At the DFT-LDA level, Rb₂TeO₄ [I4̄2m, #121] (remark: doubtful) shows a hole effective mass (harmonic mean over directions) of 6.937 m_0.